DFT results

monoclinic HfO2 (space group P21/c), C on O's site next to interstitial Cu, charge 0, spin 1/2, on the O site with 4 Hf at a mean 2.20 Å, about C1 symmetry, nucleus: Hf with 6 O at 2.04 to 2.25 Å and 1 C at 2.33 Å, 2.33 Å from the atom with the most spin; r2SCAN on HSE06 geometries; net spin on the atom (in its Voronoi cell): 0.075 electrons
4H-CSi, scandium–carbon complex (Sc_Si–C_i), 4H polytype, charge 0, spin 1/2, on the quasi-cubic site of Si, about Cs symmetry, nucleus: C with 1 C at 1.29 Å, 2 Si at 1.86 Å and 1 Sc at 2.34 Å, with the most spin; r2SCAN on HSE06 geometries; net spin on the atom (in its Voronoi cell): 0.332 electrons